Simulation summary

- elemental silicon-I, ($\mathrm{Pt_{Si}}$–$\mathrm{Te_{Si}}$) defect complex, charge +1, spin 1/2, about Cs symmetry, nucleus: Si with 3 Si at 2.32 to 2.36 Å and 1 Pt at 2.33 Å, 2.33 Å from the atom with the most spin: r2SCAN on HSE06 geometries (remark: the isotropic part lacks core polarization) ²⁹Si a$_{iso}$ -84.4 MHz, anisotropic ²⁹Si hyperfine constant b (A∥ = a + 2b) -22.4 MHz